Task: estimate the HSE06@PBE result for tetragonal HfO4Zr [#115] (under 4 GPa pressure).
Answer: calculated E_g 6.27 eV

Q: What does GGA-PBEsol give for hexagonal ReTe4Ti [#187]?
A: The calculated E_g is 0.00 eV.

Q: What does optB88-vdW give for WMo3N4 [C2/m]?
A: The calculated E_g is 0.00 eV.

Q: What does PBEsol+SOC give for a 2D sheet of S2Ta (+0.75% equibiaxial in-plane strain)?
A: The calculated E_g is 0.00 eV.

Task: estimate the DFT-LDA result for 2H-CSi (initial structure: wurtzite).
Answer: calculated E_g 2.17 eV
In experiments on it, the band gap is 3.2 eV (2H).

Task: estimate the vdW-DF-C09 result for tetragonal AuMgPd6 [#123] (biaxially strained by +4.5% in the (110) plane, cell otherwise fixed).
Answer: calculated E_g 0.00 eV

Task: estimate the PBE0@PBE result for tetragonal GeO2Pb [#129].
Answer: calculated E_g 2.62 eV

Task: estimate the GGA-PBE result for Cs2NaPb3I9 [P-3m1].
Answer: calculated E_g 1.52 eV